LAK on r²SCAN geometries predicts that an O atom (neighbours Ga at 1.88 Å (which has 4 O), Zn at 2.00 Å (4 O), In at 2.15 Å (6 O); 3.93 Å from the defect) at an O vacancy holding two H (charge 0; as two H on metals; the missing O was bonded to 1 Ga and 2 Zn; nearest metals Zn at 1.7 Å, Ga at 2.2 Å, Zn at 2.6 Å, Zn at 3.3 Å and Ga at 3.7 Å) in reduced-density amorphous InGaZnO4 (ρ = 5.53 g cm⁻³) (remark: such values missed their lab check; a learned potential made the glass; includes a lasting rearrangement of the glass; the sign means little, as η is near 1) has a C_Q (e²qQ/h) of ¹⁷O of 3.09 MHz and a ηQ of 0.90.